Calculated properties

free-standing ZrO2 slab (parent phase: polar orthorhombic Pca21, orientation: (111), cation layers: 5), polar along c, added OH⁻/H⁺ ion pairs at 2 per 46 Å² cell, anion on the positive face and cation on the negative by r2SCAN on r2SCAN+rVV10 geometries (remark: not checked against measurements) -> total energy of the corresponding bulk phase relative to the bulk m-phase (P21/c) 50.0 meV per cation
bare W(110) versus amorphous Si3N4 with 4.3 NH2 and 4.3 NH per nm², initial uptake of HfCl4 after the inhibitor acetylacetone (enol) (100 Pa; a layer with a one-molecule gap in each cell wherever it stays), at 10 Pa precursor by transition-state theory on optB88-vdW//r2SCAN+rVV10 (no better than guessing on published processes) (remark: r2SCAN+rVV10 missed its lab check on sticking probabilities; first steps on ideal surfaces, not a film's selectivity; one patch of a glass that a learned potential made; the slab has a lower form; this approach missed its lab check on selectivity; uptake on Si3N4 may be too high; uptake on W(110) may be too high) -> lg of the substrate-to-substrate uptake rate ratio, W(110) divided by Si3N4, T = 350 °C 6.5
wurtzite GaN (P6_3mc), nitrogen on the gallium site, charge state -1, total spin 1/2, point group approx. Cs by DD-PBE0 on HSE06 geometries -> sum of Ga atomic spin populations 0.09 electrons, sum of N atomic spin populations 0.91 electrons
Ru(0001) slab with an ordered (2×2) overlayer of O adatoms in threefold hcp positions (¼ monolayer), C atom (bonded to H, N and 2 C; one of 2 alike) of intact adsorbed SiH3(NiPr2), surface coverage 0.99 nm⁻² by PBEsol ΔSCF on r2SCAN+rVV10 geometries (remark: not checked against measurements; at best metastable, as a reacted form is lower; the hole is probably overscreened in this small cell) -> core-level C 1s binding-energy shift (relative to C bonded to H, N and 2 C in gaseous SiH3(NiPr2), after adding the adsorbate-free surface's work function) -0.44 eV
gaseous MoO2Cl2, p = 10 Pa, p(N2) = 100 Pa by ωB97M-V//PBE0-D3(BJ) (remark: not checked against measurements) -> log10 of the thermodynamic equilibrium fraction of formula units found as monomers at T = 100 °C 0.0, log10 of the thermodynamic equilibrium fraction of formula units found as monomers at T = 200 °C 0.0, log10 of the thermodynamic equilibrium fraction of formula units found as monomers at T = 300 °C 0.0, log10 of the thermodynamic equilibrium fraction of formula units found as monomers at T = 400 °C 0.0
alpha-Al2O3 (R-3c), Cu on Al's site, charge -2, Cu relaxed off the site, no free-carrier scattering, 1e20 defects/cm³, averaged over directions by r2SCAN + T-matrix and Boltzmann transport (remark: this method missed its lab check on dopants that give free carriers; may not be converged in the phonon mesh) -> lattice thermal conductivity κL at room temperature in the mass-only approximation for defect scattering 35.3 W/mK
amorphous HfO2 with 6.7 F/nm², ligand transfer F* + Ga(NMe2)3 → NMe2* + GaF(NMe2)2, which hands NMe2 to a top Hf atom (originally bonded to 5 F and 1 O), 1.19 nm² surface cell by r2SCAN+rVV10 (remark: not checked against measurements; one patch of a glass that a learned potential made; the product has a lower form; the surface is metastable, as it has a lower form) -> E_rxn, isolated reactants to isolated products 0.35 eV, product desorption energy 1.44 eV
In-Ga-O in the amorphous phase (In:Ga at. ratio 1:1), O atom (bonded to 2 In and 1 Ga; to 3 In and 1 Ga without the defect; 1.61 Å from the defect) at interstitial H (charge -1; as a hydroxyl; nearest metals Ga at 2.6 Å, In at 2.6 Å, In at 2.6 Å, In at 2.7 Å and In at 3.2 Å) by DFT-r2SCAN (remark: not checked against measurements; a learned potential made the glass; it may ionize in a larger cell; metals trap two of the electrons, and in HSE06 such forms are almost never as stable as charge +1; without the cell's charged background, about 0.2 eV higher per unit of positive charge; with the core hole its sign may differ) -> O 1s binding energy shift without final-state effects, relative to the O average in the defect-free film 0.06 eV, ΔEB(O 1s, initial state) with respect to the same site in the defect-free cell -0.38 eV
BN (F-43m), C on N's site next to a vacancy of B, in its lowest form at each charge by DD-r2SCAN (remark: not checked against measurements) -> defect relaxation volume in charge state -1 at EF = E_VBM 2.7 Å3, relaxation volume for q = -1, EF at the CBM 2.1 Å3, minimum dE_f/dε over defect orientations for biaxial tensile strain in the (001) plane, q = -1, EF at the VBM -159 meV/%, maximum dE_f/dε over defect orientations for biaxial tensile strain in the (001) plane, q = -1, EF at the VBM -83 meV/%, lowest slope of formation energy vs. tensile strain among defect orientations, uniaxial stress along [110], charge -1, Fermi level at the valence band maximum -148 meV/%, maximum strain derivative of the defect formation energy over orientations, uniaxial tension along [110], charge state -1, Fermi level at the VBM -2 meV/%
a-InGaZnO4 cooled at a rate of 270 × 10¹² K/s, Ga atom (bonded to 4 O at 1.82 to 1.86 Å), defect-free, melt-quenched sample 6 by DFT-r2SCAN (remark: such values missed their lab check; a learned potential made the glass) -> C_Q(⁷¹Ga) 12.0 MHz, η (EFG) 0.42
dissociation step *CH2NC → *CH2 + *CN on the (110) facet of CoAl terminated by both Al and Co by rev-vdW-DF2 (remark: this method missed its lab check; the program warned about an electronic state; the barrier may be far too high, as the path may not begin at the reactant's lowest pose) -> forward activation barrier from the adsorbed reactant 0.68 eV
the reaction Al(C2H5)2Cl* → Al(C2H5)Cl* + C2H5* on Al-terminated RuAl(100) by RPBE//rev-vdW-DF2 (remark: the saddle has no imaginary mode on a rigid slab) -> forward activation barrier from the adsorbed reactant 0.49 eV, transition-state level on the energy profile, with the gas-phase reactant as zero -0.26 eV